Simulation summary

r2SCAN run on intermetallic FeAuNi (I4mm, No. 107) finished: lowest zone-center optical phonon frequency (negative if imaginary) = 103.5 cm⁻¹
r2SCAN run on Co2AlSi (Fm-3m) finished: net magnetic moment μ = 0.3 μB/atom
r2SCAN run on Al5N4P (I-4m2, No. 119) finished: near-Fermi-level density of states (DOS, window half-width ≈ 0.2 eV) = 0.045 states/eV per atom
PBEsol run on C3N6Y2 (C2/m, No. 12), biaxially strained by -4.5% in the (001) plane finished: calculated bandgap = 2.1 eV
PET-OMAD-S (machine-learned potential) run on Sn3PbTe4 (Pm-3m) finished: bulk elastic modulus = 42 GPa
r2SCAN run on GeMgTe2 (R-3m, No. 166) finished: directionally averaged hole effective mass (harmonic mean) = 0.873 m₀
r²SCAN+D3(BJ) run on Al3BP4 (R3m, No. 160) finished: calculated bandgap = 1.4 eV
HSE06 run on BeCd3STe3 (R3m, No. 160) finished: electron effective mass = 0.16 m₀
TM run on Al3AsInN3 (Pm, No. 6) (remark: doubtful: it includes the strain energy of another functional's geometry) finished: E_f = -0.7 eV atom⁻¹
PBEsol run on GaNPSb (P3m1, No. 156) finished: lowest zone-center optical phonon frequency (negative if imaginary) = 34.88 cm⁻¹
r2SCAN run on Ag2CoO2S2Sr2 (I4/mmm, No. 139) finished: single-crystal elastic constant C13 = 47.75 GPa, single-crystal elastic constant C33 = 94.37 GPa, single-crystal elastic constant C44 = 36.02 GPa, largest atomic spin magnetic moment = 2.378 Bohr magnetons, polycrystalline Poisson's ratio ν (Hill average) = 0.275, longitudinal sound velocity v_l (polycrystalline) = 4.818 km s⁻¹
r2SCAN run on InB3As4 (P-4m2) finished: atomic volume = 17 A^3/atom
PBEsol run on TiVCu2Ge4 (P4mm) finished: theoretical density = 7.591 g cm⁻³, mean nearest-neighbour distance = 2.522 Å, length of lattice vector a = 3.616 Å, unit cell dimension c = 8.641 Å, average nearest-neighbor distance at the 12-coordinate Ti site = 2.777 Å
r²SCAN+D3(BJ) run on LaCu2BiO2Se2 (P4mm), +1% biaxial strain in the (100) plane finished: strain energy = 1.666 meV per atom, mean in-plane stress (negative in compression) = 1.518 GPa
HSE06 run on KNaC2 (Pmmn) finished: calculated bandgap = 5.3 eV
N12 run on Hg3Mg2Se3Te2 (R3m, No. 160) finished: lowest zone-center optical phonon frequency (negative if imaginary) = 17.42 cm⁻¹